At the HISS level, the Sr_Hf-V_O complex in baddeleyite-type HfO2 (at the O site with 3 Hf neighbors (average distance 2.08 Å), spin moment 0 μB in the 0 charge state and 1 μB in the -1 charge state) (remark: this method missed its lab check) shows a (−1/0) thermodynamic transition level above the valence band edge of 5.00 eV and a (−1/0) thermodynamic transition level below the conduction band edge of 1.57 eV.